Q: What does hybrid DFT (HSE06) give for oxygen-vacancy–hydrogen complex near the amorphous SiO2/amorphous InGaZnO4 interface (model no. 2) (d_int = 1.2 Å (in a-InGaZnO4, from interface #1)) (remark: one site in one model; one charge is only metastable; the glass itself may hold the carrier; the passivant doesn't stay bonded at the defect; the defect moves or rebonds away from this site; an unsure charge correction; its depth differs with its charge; this method missed its lab check)?
A: The E(+3/+1) − EV, with EV of amorphous InGaZnO4 is 3.19 eV.

Task: estimate the hybrid DFT (HSE06) result for oxygen vacancy near the a-Al2O3/a-InGaZnO4 interface (within a-Al2O3, 4.2 Å beyond interface 2, first shell of 3 Al) (remark: one site in one model; one charge is only metastable; not converged with the cell's size; a lower structure may be missing; this method missed its lab check).
Answer: E(+2/+1) − EV, with EV of amorphous InGaZnO4 5.47 eV, conduction band minimum of amorphous InGaZnO4 minus the (+2/+1) charge transition level -2.85 eV, E(+2/+1) − EV, with EV of amorphous Al2O3 5.20 eV, conduction band minimum of amorphous Al2O3 minus the (+2/+1) charge transition level 0.24 eV, E(+2/0) − EV, with EV of amorphous InGaZnO4 4.70 eV and conduction band minimum of amorphous InGaZnO4 minus the (+2/0) charge transition level -2.07 eV